{"compound": "Ti diffusion along the (21-31) twin boundary in hcp Ru", "method": "RPBE", "remark": "the same calculation in r2SCAN missed its lab check", "segregation energy from its most stable site in bulk Ru (negative if bound) [eV]": -0.48}
{"compound": "Zn interface diffusion at the Ru(0001) ∥ TiN(111) CSL interface (Ti termination)", "system": "16:13 lattice match, 13.9° rotation, strains of 0.3% and 0.3% in TiN", "method": "RPBE", "remark": "the same calculation in r2SCAN missed its lab check; an idealized interface", "segregation energy from its most stable site in bulk Ru (negative if bound) [eV]": -0.50}